DFT results

B2H6 adsorbed on α-cristobalite SiO2(101) with 4.9 single silanols per nm² (coverage 0.61 per nm², intact) was studied in HSE06-D3//r2SCAN+rVV10 (remark: the same calculation in r2SCAN+rVV10 missed its lab check), where its adsorption energy, defined as E(adsorbate/surface) − E(surface) − E(free adsorbate) equals -0.32 eV.
Within HSE06 hybrid DFT, an O vacancy with extra H and F, near the a-Al₂O₃/a-InGaZnO₄ interface (distance from interface 2 into the amorphous Al₂O₃: 0.4 Å) (remark: one site in one model; includes a wider rearrangement of the stack; an unsure charge correction; a lower structure may be missing; not checked against measurements) is found to have a binding energy (positive if bound) relative to a free H atom and a free F atom (charge +2 before and after) of 7.90 eV, a binding energy (positive if bound) relative to a free H atom and a free F atom (Fermi level at the VBM of amorphous InGaZnO4) of 7.90 eV, a binding energy (positive if bound) relative to a free H atom and a free F atom (Fermi level at mid-gap of amorphous InGaZnO4) of 7.90 eV and a binding energy (positive if bound) relative to a free H atom and a free F atom (Fermi level at the CBM of amorphous InGaZnO4) of 7.90 eV.
Within PBEsol (partly with r2SCAN force constants) + T-matrix and Boltzmann transport, P on Sn's site in rutile SnO2 [P42/mnm] (charge +1, no free-carrier scattering, 1e20 defects/cm³, averaged over directions) (remark: the same calculation in r2SCAN missed its lab check on dopants that give free carriers; the defect's scattering is probably a little low) is found to have a κL (300 K, defect IFC perturbation only) of 30.6 W m-1 K-1.
Within r2SCAN meta-GGA, non-polar orthorhombic (Pbcn) HfO2 with Ba on 3.12% of the cation sites and compensating vacancies on 1.56% of the O sites (clamped to the polar phase's (001) plane at -3% biaxial strain, in its own lowest orientation, one quasi-random Hf31BaO63 cell) (remark: not checked against measurements) is found to have a shortest axis of the pseudocubic unit cell of 4.882 angstrom, an intermediate pseudocubic lattice constant of 5.111 angstrom and a longest pseudocubic axis of 5.822 angstrom.